GaO3Y (R3c) was studied in GGA-PBEsol, where its electron effective mass equals 0.45 m0. Within GAM, Ga3InP4 (P3m1) (under biaxial strain of -2% in the (10-10) plane) is found to have an electron effective mass of 0.22 m0. Within GGA-PBEsol, Ge5O16Si3 (P1) (at 3 GPa) is found to have an electron effective mass of 0.44 m0. O8TiZr3 (P-43m) (at 2.5 GPa) was studied in r²SCAN (remark: doubtful), where its electron effective mass equals 2.02 m0. AlInIr2Mg2Ti2 (P-4m2) ((001) in-plane biaxial strain of +1%, no out-of-plane cell relaxation) was studied in GGA-PBEsol (remark: doubtful), where its electron effective mass equals 1.68 m0. Within HSE06+D3(BJ), Ga2SSe (P21/m) is found to have an electron effective mass of 0.19 m0. Ba3O4Sn (Amm2) was studied in SCAN, where its electron effective mass equals 1.24 m0. Within HSE, AsBaK (F-43m) is found to have an electron effective mass of 0.24 m0.